According to LAK on r2SCAN geometries, a Zn atom (bonded to 4 O; to 5 O without the defect; 2.45 Å from the defect) at interstitial H (charge -1; as H on metal; nearest metals Zn at 1.7 Å, In at 2.0 Å, Zn at 2.5 Å, In at 3.1 Å and In at 3.3 Å) in amorphous In-Zn mixed oxide with a molar In-to-Zn ratio of 2:1 (remark: such values missed their lab check; a learned potential made the glass; usually not the lowest form at this charge; includes a lasting rearrangement of the glass) has a quadrupole coupling C_Q of ⁶⁷Zn of -33.5 MHz. At the r2SCAN+rVV10//rev-vdW-DF2 level, the reaction AlI3* → AlI2* + I* on Al-terminated γ-TiAl(110) precovered with 4.4 N(CH3)2 per nm² (in-plane cell area 1.37 nm²) (remark: the same calculation in rev-vdW-DF2 missed its lab check on clean surfaces' barriers; the saddle has no imaginary mode on a rigid slab; the layer rearranges into a higher form than its reference, and a lower one may exist; the slab's lower magnetic state isn't used; the clean surface's value is doubtful; it binds differently on the clean surface) shows an energy of the transition state less that on the clean surface, both relative to the gas of 2.53 eV. According to hybrid DFT (HSE06), a defect pair of a Si substitutional on Hf and a Sn substitutional on Hf in monoclinic hafnium dioxide (space group P2$_1$/c) (charge -1, spin 1/2, about C1 symmetry, nucleus: O with 2 Hf at 2.01 to 2.11 Å and 1 Sn at 2.07 Å, 2.07 Å from the atom with the most spin) (remark: this charge is never the stable one) has an isotropic ¹⁷O hyperfine coupling a of -54.4 MHz, an axial ¹⁷O hyperfine coupling b (A∥ = a + 2b) of -9.88 MHz, a quadrupole coupling eQVzz/h of ¹⁷O of -2.13 MHz, a field-gradient asymmetry η of 0.50, a net spin on the atom (in its Voronoi cell) of 0.062 electrons and a net s spin on the atom (in its PAW sphere) of 0.006 electrons. According to r2SCAN+rVV10 on rescaled rev-vdW-DF2 geometries, near-surface diffusion of O away from the bulk in Co/Si-terminated CoSi$_2$(110) (adsorbate density 9.9 O nm⁻² (8/cell), subsurface-to-surface path of the weakest-bound atom between its lowest-energy sites, initial depth up to 2.15 Å, remaining adsorbates on the surface) (remark: not checked against measurements; metastable, as a structure with a displaced host atom lies lower; a lower minimum on the inner side makes the barrier from there higher; the saddle leads to a state with a displaced host atom; not the effective barrier, as the route passes a lower minimum that would trap the atom) has an energy of the saddle point relative to the starting site (without zero-point energy) of 1.00 eV. At the DD-RSH-CAM level, N in an interstitial position in rhombohedral bismuth(III) telluride shows a distance from the N atom to its nearest neighbour, Te (charge 0) of 1.99 Å and a distance from the N atom to its nearest neighbour, Te (charge -1) of 2.06 Å. According to hybrid DFT (HSE06), a defect pair of a C substitutional on Si and a missing N atom in beta-silicon nitride (space group P6$_3$/m) (3-coordinate N site, mean N–Si bond length 1.73 Å, spin-only moments 0 μB (charge +1) and 1 μB (charge 0)) (remark: such barriers missed their lab check, and real ones can be far lower) has a classical capture barrier from the configuration-coordinate curves (hole capture at charge 0) of 0.92 eV and a Marcus capture barrier (hole capture at charge 0) of 1.08 eV. At the transition-state theory on r2SCAN+rVV10 level, the reaction Zr-O + HBr → Zr-Br + H-O of one molecule with one Zr-O bond in a-Zr$_2$Al$_2$O$_7$ (at a representative 2.19 Å Zr–O bond, with the attacked Zr coordinated by 7 O, and the leaving O by 1 Al and 3 Zr at 101°, 105° and 114° to that bond) (remark: not checked against measurements; a learned potential made the glass; other bonds change too; may be several orders of magnitude too high; the search is unsure in glasses with a metal; the highest of 2 saddles; the attacked bond doesn't fully break; no tunnelling or back reaction) shows a log10 of the rate constant in s⁻¹ (once the molecule is beside the bond, 25 °C) of 9.3 and a log10 of the rate per bond in s⁻¹ (in equilibrium with the gas at 1 bar, 25 °C) of -68.9. According to LAK on r2SCAN geometries, an H atom (neighbours In at 1.68 Å (which has 3 O); nearest O at 2.36 and 2.58 Å) at an O vacancy with one H 2.4 Å away (charge 0; as H on metal; the missing O was bonded to 2 In and 1 Zn; the metals nearest to the vacant site are In at 1.9 Å, In at 2.3 Å, Zn at 2.4 Å, In at 3.2 Å and Zn at 3.3 Å) in underdense amorphous InGaZnO$_4$ of density 5.53 g/cm³ (remark: a learned potential made the glass; this form is never the stable one in HSE06) has a net s spin on the atom (in its PAW sphere) of 0.021 electrons. According to HSE06 ΔSCF on r2SCAN geometries, a defect pair of an Al substitutional on Ge and H in an interstitial position in α-quartz germanium oxide (charge 0, atom: Al with 4 O at 1.71 to 1.89 Å, part of the defect) (remark: such values missed their lab check, which had only other elements) has a core-level Al 2p binding-energy shift (relative to Al on Ge's site at charge -1) of 1.40 eV. At the r2SCAN + one-dimensional multiphonon theory with HSE06 coupling level, a Fe substitutional on Al in rhombohedral lanthanum aluminum oxide (space group R-3c) (total magnetic moment 3 μB for q = +2 and 2 μB for q = +1) (remark: the spin is unsure; such values missed their lab check badly, and real capture can be far faster) shows a direct multiphonon capture cross-section at 300 K (hole capture at charge +1) of 5.5e-18 cm². According to LAK on r2SCAN geometries, an In atom (bonded to 6 O at 2.15 to 2.25 Å) in a-InGaZnO (In:Ga:Zn = 5:1:6) (pristine, quenched model 7) (remark: such values missed their lab check, which had only other elements; a learned potential made the glass) has a quadrupole coupling C_Q of ¹¹⁵In of -143 MHz. According to DD-PBE0 on HSE06 geometries, a defect pair of a C substitutional on O and a Mg substitutional on Zr in baddeleyite (zirconium oxide) (charge -1, spin 1/2, on the O site with 3 Zr at a mean 2.09 Å, about C1 symmetry, nucleus: Mg with 6 O at 2.03 to 2.43 Å and 1 C at 2.50 Å, part of the defect, 2.5 Å from the atom with the most spin) (remark: this charge is never the stable one) has a quadrupole coupling eQVzz/h of ²⁵Mg of -4.86 MHz and a net spin on the atom (in its Voronoi cell) of 0.003 electrons. According to r2SCAN+rVV10, wurtzite GaN with Ca on 16.7% of the cation sites and Si on 16.7% of the cation sites ((0001) film at 0% biaxial strain, one quasi-random Ga32Ca8Si8N48 cell, lowest unconstrained path found for polarization reversal in 48 formula units) (remark: not checked against measurements) has a switching barrier of 88.6 meV per formula unit. According to rev-vdW-DF2 on r2SCAN+rVV10 geometries, one Si atom on free-standing monolayer h-BN with a vacancy cluster of one B and its three nearest neighbours (remark: r2SCAN+rVV10 missed the one such barrier measured; bonds of the sheet break open; only between two bound sites, not for getting free; leaving the opening costs more; partly strain, at r2SCAN+rVV10's lattice constant) has a barrier to pass through the sheet from where it lands of 1.54 eV. At the transition-state theory with Eckart tunneling on r2SCAN-D4//ωB97X-D3(BJ) level, the gas-phase conversion of MoOF$_4$ to MoO(OOH)F$_3$ via protonolysis by H$_2$O$_2$ with release of HF (remark: the same calculation in ωB97M-V missed its lab check on rates) shows a log10 of the rate constant in cm³ molecule⁻¹ s⁻¹ (100 °C, high-pressure limit) of -17.1, a log10 of the rate constant in cm³ molecule⁻¹ s⁻¹ (200 °C, high-pressure limit) of -16.4, a log10 of the rate constant in cm³ molecule⁻¹ s⁻¹ (300 °C, high-pressure limit) of -15.9 and a log10 of the rate constant in cm³ molecule⁻¹ s⁻¹ (400 °C, high-pressure limit) of -15.5. At the PBEsol on r2SCAN geometries level, Rh solute in ruthenium monosilicide (RuSi) (space group Pm-3m) (chemical potentials bounded by the elemental phases or spontaneous vacancy formation, competing compounds not considered) (remark: not checked against measurements) shows an equilibrium activation energy of diffusion as an interstitial, from its most stable site (Ru-rich) of 7.83 eV and an equilibrium activation energy of diffusion as an interstitial, from its most stable site (Si-rich) of 8.75 eV. At the RPBE on r2SCAN+rVV10 geometries level, a short-circuited TiN(111)/Al$_{0.67}$Sc$_{0.33}$N(0001)/TiN(111) capacitor with a wurtzite film and Ti-terminated electrodes (8 cation planes thick, ordered alloy with zigzag chains of the rarer cation, rock-salt TiN strained to fit the film, single domain, with Al in place of the metal of the electrode's first plane at its top interface, polarized away from the top interface) (remark: the same calculation in HSE06 missed its lab check; the electrode is strained by up to 5.6%; an interface reacted) shows an electron barrier (interface that the polarization points away from) of 0.47 eV, an electron barrier (interface that the polarization points toward) of 1.55 eV, a hole barrier (interface that the polarization points away from) of 2.48 eV and a hole barrier (interface that the polarization points toward) of 1.40 eV. According to PBEsol on HSE06 geometries, a defect pair of a Sc substitutional on Al and a Si substitutional on Al in wurtzite aluminum nitride (space group P6$_3$mc) (charge 0, spin 1/2, about C1 symmetry, nucleus: Al with 4 N at 1.90 to 1.94 Å, 2.94 Å from the atom with the most spin) (remark: the isotropic part lacks core polarization) has an isotropic ²⁷Al hyperfine coupling a of 46.1 MHz and an axial ²⁷Al hyperfine coupling b (A∥ = a + 2b) of 9.31 MHz. At the PW6B95-D3(BJ)//ωB97X-D3(BJ) level, the gas-phase protolysis Pt(acac)2 + (CH3)2NNH2 → Pt(CH3N(CH3)NH)(acac) + Hacac (Hacac: acetylacetone (enol), acac: acetylacetonate) (remark: the same calculation in ωB97M-V missed its lab check on transition metals' reaction enthalpies) shows a reaction enthalpy at 298 K of 53.6 kJ/mol. At the LDA on r2SCAN+rVV10 geometries level, wurtzite Zn$_{0.67}$Mg$_{0.33}$O(0001) sandwiched between short-circuited Re(0001) electrodes (thickness: 8 cation planes, alloy ordering: zigzag chains of the minority cation, electrodes: hcp Re strained to the film, domain state: single) (remark: not checked against measurements; an interface reacted; a band edge is near the Fermi level in r2SCAN+rVV10, so carriers may spill into the film) shows an out-of-plane electric field in the film (negative if it opposes the polarization) of 4.2 MV/cm. According to harmonic transition-state theory on rev-vdW-DF2, the elementary step CHOH* → CH* + OH* over Al/Cu-terminated η2-CuAl(001) with lattice axes ordered b < c < a (remark: this method missed its lab check on barriers) has a log10 of the forward rate constant in s⁻¹ (200 °C) of 11.2, a log10 of the forward rate constant in s⁻¹ (300 °C) of 11.6, a log10 of the forward rate constant in s⁻¹ (400 °C) of 11.9 and a log10 of the backward rate constant in s⁻¹ (300 °C, per site at unit coverages) of -1.9. At the hybrid DFT (HSE06) level, P on Zn's site in zinc-blende ZnS (space group F-43m) shows a distance from the P atom to its nearest neighbour, S (charge +3) of 2.08 Å, a displacement of the P atom from the lattice site (charge +3) of 0.01 Å, a distance from the P atom to its nearest neighbour, S (charge +1) of 2.21 Å, a displacement of the P atom from the lattice site (charge +1) of 0.21 Å, a distance from the P atom to its nearest neighbour, S (charge 0) of 2.26 Å and a displacement of the P atom from the lattice site (charge 0) of 0.80 Å. At the optB88-vdW//rev-vdW-DF2 level, the decomposition of CH$_3$* to CH$_2$* + H* over aluminum-terminated Al$_3$Ti(110) with preadsorbed carbon (12.1 atoms/nm²) (in-plane cell area 1.4 nm²) (remark: the same calculation in rev-vdW-DF2 missed its lab check on clean surfaces' barriers; the surface itself rearranges; the layer rearranges into a lower form than its reference; the layer has a lower arrangement that the search missed; counts from the reactant's rearranged layer; the search may have missed a lower arrangement of the layer; may include a further rebuilding of the surface) shows an activation barrier from the adsorbed reactant of 1.21 eV. At the optB88-vdW//rev-vdW-DF2 level, the reaction Ni(dmap)2(g) + 2 SiH3N(CH3)2(g) → NiSi2(s) + Hdmap(g) + CH3N(CH3)CH2C(CH3)O(g) + 2 HN(CH3)2(g) + 2 H2(g) (Hdmap: 1-dimethylamino-2-propanol, dmap: 1-dimethylamino-2-propoxide) (remark: this method missed its lab check, putting depositions too far uphill) shows an electronic reaction energy of -0.24 eV, a reaction free energy with each gas at 1 bar (200 °C) of -2.46 eV, a reaction free energy with each gas at 1 bar (300 °C) of -2.91 eV and a reaction free energy with each gas at 1 bar (400 °C) of -3.36 eV.